According to rVV10, MgNb3Ir2NiIn2 (space group No. 38) (cell parameters taken from MgZr3Ir2NiIn2) has a density of electronic states g(E) within roughly 0.2 eV on either side of the Fermi level of 0.739 states/eV per atom.
At the DFT (r2SCAN) level, In3PAsSb (space group No. 6) (-3.6% axial strain along [100] at fixed cross-section) (remark: doubtful) shows a k (589 nm) of 0.830.